hybrid DFT (HSE06) run on trigonal C6NbSi5 [P3m1] finished: density of states within about 0.4 eV of the Fermi energy = 0.155 states/eV per atom
r2SCAN+rVV10 run on ZnBr2 [P-3m1] finished: formation enthalpy = -1.2 eV/atom [measured: ZnBr2 (I41/acd): formation enthalpy = -328.65 kJ/mol (298.15 K)]